According to optB88-vdW//rev-vdW-DF2, the TiSi(210) surface reaction CH3NCH2* → CH3NCH* + H* (Si-terminated slab, cell edges b < c < a) (remark: not checked against measurements) has a reaction energy with each species adsorbed separately of 0.21 eV.
According to rev-vdW-DF2, the band of the antisymmetric Si-Cl stretch of Cl bonded to Si (2 modes per cell) at the reacting site after the step SiCl2(g) + Cl* → SiCl3* (at a surface Ge atom next to Si) on Cl-capped (001) face of silicon with 2×1 periodicity (slab model with a cell area of 2.4 nm²) (remark: not checked against measurements; the product may have lower forms) has an integrated IR absorption intensity per cell, polarised along the surface normal of 24 km/mol.
According to PBEsol, Mo incorporated on the Ta sublattice (Mo_Ta) in WC-type tantalum mononitride (remark: not checked against measurements) has a V_rel of -1.7 Å^3, a dE_f/dε for biaxial strain in the (001) plane, tension positive of 47 meV/% and a formation energy change per unit tensile strain under [100] uniaxial stress of 17 meV/%.
According to ωB97X-D3(BJ), the gas-phase reaction MoOF4 + Si(NH2)4 → MoO(NH2)F3 + SiF(NH2)3 (second reactant: a molecular model of an amino group; surface modeled: silicon nitride) has a ΔS_r(T = 298 K, P = 1 bar) of 37.6 J/(mol K) and a vibrational zero-point term in Δ_rH of -3.8 kJ mol⁻¹.
According to LAK on r2SCAN geometries, an In atom (bonded to 5 O at 2.09 to 2.21 Å) in amorphous In-Ga-Zn oxide (In:Ga:Zn = 2:3:1) (defect-free, quenched sample 1) (remark: such values missed their lab check, which had only other elements; a learned potential made the glass) has a C_Q (e²qQ/h) of ¹¹⁵In of 320 MHz.
At the r2SCAN+rVV10//rev-vdW-DF2 level, Rh(Me-amd)(CO)2 adsorbed on Si-terminated MnP-type RhSi(011) (axes b < a < c) (Me-amd: N,N'-dimethylacetamidinate) (remark: the same calculation in rev-vdW-DF2 missed its lab check on binding energies; some starts fell apart, so it may be short-lived) shows a harmonic Gibbs free energy of adsorption at 10 Pa and 200 °C of -2.40 eV, a harmonic Gibbs free energy of adsorption at 10 Pa and 300 °C of -2.08 eV and a harmonic Gibbs free energy of adsorption at 10 Pa and 400 °C of -1.76 eV.
According to r2SCAN+rVV10//rev-vdW-DF2, CH2NH adspecies on the Si-terminated (011) surface of IrSi (cell axes b < a < c) (remark: the same calculation in rev-vdW-DF2 missed its lab check) has an adsorption energy E_ads (negative = bound) of -1.98 eV and an energy of formation from CH4(g), NH3(g) and H2(g) of 0.71 eV.
At the r2SCAN+rVV10 level, a free-standing (110) film of 2 cation layers cut from non-polar orthorhombic (Pbcn) HfO2 (indexed on a 4.9 × 5.7 × 5.2 Å cell, bare) (remark: not checked against measurements; the k-mesh can miss a band edge) shows an electron affinity (EA) based on the bulk conduction band edge, averaged over the top and bottom surfaces of 1.75 eV.
At the r2SCAN on r2SCAN+rVV10 geometries level, a surface Ru atom (bonded to 9 Ru, and to Xe of the adsorbate; 1.2 Å below the adsorbate-free surface's top heavy atom) beside reacted XeF2 (split into Xe (on Ru) and 2 × F (on Ru)) on Ru(0001), with a quarter layer of O in hcp hollows (2×2) (coverage 0.99 per nm²) (remark: other products may be lower) shows a ground-state Bader charge of Ru of 0.02 e and a final-state partial charge on Ru from Bader analysis, including the charge of the core hole of -0.26 e.
According to optB88-vdW//r2SCAN+rVV10, the reaction C4H7O* → C3H7* + CO* at a full inhibitor layer of butanoic acid (bound by nPrCOOH → C4H7O* + O* + ½ H2; 3.9 per nm²) on bare Mo(110) slab (1.54 nm² periodic slab model) (remark: r2SCAN+rVV10 missed its lab check on layers' densities and losses) has an activation barrier of 1.40 eV.
At the HSE06 at r2SCAN's lattice level, the O–H complex (O_i–H_i) in alpha-quartz silicon dioxide (space group P3221) (charge +1, C1 symmetry, local vibrational mode: the highest of 3, mainly a stretch of O-H) (remark: rough, as the stretch pulls hard on its neighbours) shows an ω_harm of 3221 cm⁻¹.
According to r2SCAN+rVV10, polar orthorhombic (Pca21) Hf0.5Zr0.5O2 with Yb on 6.25% of the cation sites and compensating vacancies on 1.56% of the O sites (stress-free, one quasi-random Hf15Zr15Yb2O63 cell, uniform polarization reversal with the polar and spacer layers swapping roles) (remark: this method missed its lab check; real films switch at far lower fields) has a forward intrinsic coercive field (maximum-slope estimate from the switching path) of 10.3 MV/cm and an intrinsic E_c from the steepest slope of the path (backward) of 9.9 MV/cm.
At the r2SCAN+rVV10//rev-vdW-DF2 level, the reaction Cu(dmap)2* → Cu(CH3N(CH3)CH2CH(CH2)O)(dmap)* + H* on Al-terminated θ-CuAl2(001) precovered with 21.9 Cu per nm² (1.83 nm² cell, dmap: 1-dimethylamino-2-propoxide) (remark: the same calculation in rev-vdW-DF2 missed its lab check on clean surfaces' barriers; the surface itself rearranges; a bond is so stretched that an adsorbate may be little more than its pieces; the layer has a lower arrangement that the search missed; the barrier may be far too high, as the path may not begin at the reactant's lowest pose; the layer rearranges into a lower form than its reference; the layer is metastable) shows a barrier height from the adsorbed reactant to the transition state of 1.97 eV.
At the optB88-vdW//rev-vdW-DF2 level, ScBr2(ads) → ScBr(ads) + Br(ads) on Al3Sc(111) with mixed Al/Sc termination (remark: this method puts whole depositions too far uphill) shows a reaction energy with each species adsorbed separately of 0.88 eV.
At the r2SCAN level, Mg-Hf co-doped wurtzite AlN with 16.7% Mg and 16.7% Hf on the cation sites ((0001) growth plane, +1% biaxial strain, disorder represented by a single quasi-random Al32Mg8Hf8N48 supercell) (remark: not checked against measurements) shows a longitudinal wave velocity along the c axis at constant electric displacement of 7.55 km/s.
At the scalar-relativistic r2SCAN level, the Ta + Ta system (two neutral atoms in free space) (energetically lowest electronic state obtained) shows a highest occupied orbital eigenvalue ε_H at 0.9 Å of -5.49 eV, a highest occupied orbital eigenvalue ε_H at 1 Å of -5.01 eV, a highest occupied orbital eigenvalue ε_H at 1.1 Å of -4.76 eV, a highest occupied orbital eigenvalue ε_H at 1.2 Å of -4.66 eV, a highest occupied orbital eigenvalue ε_H at 1.3 Å of -4.10 eV and a highest occupied orbital eigenvalue ε_H at 1.4 Å of -3.45 eV.
At the scalar-relativistic MP2 level, an isolated pair of neutral Fe and In atoms (lowest electronic state found, spin-unrestricted) (remark: less sure, as one determinant describes the pair poorly; unlike r2SCAN's) shows a twice the total spin projection (2S_z) at 1.5 Å of 5 and a twice the total spin projection (2S_z) at 1.6 Å of 1.
At the RPBE-D3//r2SCAN+rVV10 level, atomic O adsorbed on graphite(0001) (surface concentration 0.77E14 cm-2) (remark: not checked against measurements) shows an adsorption energy (negative if bound) of -1.71 eV and an adsorption energy E_ads, with ½ E(O2) as the adsorbate reference of 1.19 eV.
At the ωB97M-V/SMD//B3LYP-D4 with 12 explicit outer waters plus a DLPNO-CCSD(T) correction found without them level, the reaction of [Ti(OH)4(H2O)2] with H2NSO3⁻ and H⁺ in water to give [Ti(H2NSO3)(OH)3(H2O)2] and H2O (ligand, in any protonation state: sulfamate) (remark: not checked against measurements, and ωB97M-V/SMD's mean absolute error on binding constants is 1.8 log units) shows a logarithm of the equilibrium constant (log_10 K) at 25 °C of 8.0.
At the RPBE//rev-vdW-DF2 level, the reaction HI* + O* → OH* + I* on Si-terminated TaSi2(10-12) (remark: not checked against measurements; the surface itself rearranges) shows a reaction energy with each species adsorbed separately of -0.70 eV.
At the PBE0-D3(BJ)/SMD//B3LYP-D4 level, the Si-N cleavage reaction in the SiN_x wet etch by aqueous H3PO4 (model cluster Si(NH2)2F-NH2) (3 additional explicit H₂O, etchant at 1 mol L⁻¹, associative reaction path) (remark: this method missed its lab check; ωB97M-V's Si-N barriers are far below those from measured etch rates) shows an activation free energy at 25 °C (largest rise from the reactants or any earlier minimum) of 45.8 kJ mol⁻¹ and a lg(k/s⁻¹) per bond from Eyring theory at 25 °C and c(etchant) = 1 mol/L of 4.8.
At the B3LYP-D4/C-PCM level, the first transition state in the aqueous cleavage of the Si-N bond of Si(NHSiH3)(OH)2-NHSiH3 (a cluster model of silicon nitride) by acid hydrolysis with H3O⁺ (3 further explicit waters, etchant at 1 mol/L, associative path; at this point: Si-O forms) shows an interatomic distance r(Si-N) for the bond to the departing group of 1.710 Å, an imaginary frequency (absolute value) of 103 cm⁻¹, a r(Si–O, forming) of 2.285 Å and a ∠(forming bond, bond to LG) of 83 deg.
At the CCSD(T)//ωB97X-D3(BJ) level, electron-impact ion-pair formation from gas-phase CF2ClI giving CF2Cl⁺ and I⁻ (remark: not checked against measurements) shows a thermodynamic threshold (T = 0 K) of 7.62 eV.
According to r2SCAN+rVV10, polar orthorhombic (Pca21) Hf0.5Zr0.5O2 with Ce on 9.38% of the cation sites (stress-free, one quasi-random Zr15Hf14Ce3O64 cell) (remark: not checked against measurements) has a tr(ε_∞)/3 of 5.10.